Simulation summary

Cu substituting for Al in MoSi2-type Au2Al in I4/mmm (1 in 9) was studied in r²SCAN, where its length of lattice vector a equals 3.288 Å, its average of the 14 shortest interatomic distances from the doping site equals 2.922 Å and its volume change per atom equals -0.531 %. Within HSE06+D3, thallium replacing indium (site 1 of 4) in InGaTe2 in P3m1 (25% Tl doping) is found to have a length of lattice vector a of 4.200 Å, an average of the 4 shortest interatomic distances from the doping site of 2.796 Å and a volume change per atom of 0.249 %.